Calculated properties

Rb2LaDySe4 (P2/m) was studied in r²SCAN+rVV10, where its hole mass (at 3° from a) equals 0.60 m_e, its hole mass (along b) equals 0.72 m_e and its hole mass (at 3° from the normal to the ab plane) equals 3.4 m_e.

Within r²SCAN+rVV10, KBa2LaS4 (P2/m) is found to have a hole mass (along b) of 0.91 m_e, a hole mass (at 12° from [101]) of 1.5 m_e and a hole mass (at 12° from [10−1]) of 3.0 m_e.

FrCl4 (P1) was studied in r²SCAN+rVV10, where its hole mass (along [110]) equals 0.40 m_e.

BaZnAsH (P3m1) was studied in r²SCAN, where its hole mass (in the ab plane) equals 0.52 m_e and its hole mass (along c) equals 2.1 m_e.

K2Ni3S4 (Fddd) was studied in r²SCAN, where its hole mass (along a) equals 1.6 m_e and its hole mass (along b) equals 1.6 m_e.

CaGdCuS3 (Cmcm) was studied in r²SCAN, where its hole mass (along a) equals 1.0 m_e, its hole mass (along c) equals 1.4 m_e and its hole mass (along b) equals 2.7 m_e.

K3Lu(PO4)2 (P21/m) was studied in r²SCAN, where its hole mass (along a) equals 7.8 m_e, its hole mass (along b) equals 9.9 m_e and its hole mass (normal to the ab plane) equals 15 m_e.

AuScS2 (C2/c) was studied in r²SCAN, where its hole mass (at 7° from c) equals 0.41 m_e, its hole mass (along b) equals 0.95 m_e and its hole mass (at 7° from the normal to the bc plane) equals 1.3 m_e.

SrAu2S2 (I41/amd) was studied in r²SCAN+rVV10, where its hole mass (in the ab plane) equals 0.46 m_e and its hole mass (along c) equals 2.2 m_e.

Within r²SCAN, Sr10MgRu4O20 (I4/m) is found to have a hole mass (in the ab plane) of 5.9 m_e and a hole mass (along c) of 43 m_e.

C11H11BrN2O2S (P-1) was studied in r²SCAN+rVV10, where its hole mass (at 15° from [1−10]) equals 1.5 m_e, its hole mass (at 9° from [110]) equals 5.1 m_e and its hole mass (at 6° from the normal to the ab plane) equals 11 m_e.

Within r²SCAN+rVV10, Ca2ZrSe4 (Pbam) is found to have a hole mass (along b) of 0.65 m_e, a hole mass (along c) of 0.68 m_e and a hole mass (along a) of 1.4 m_e.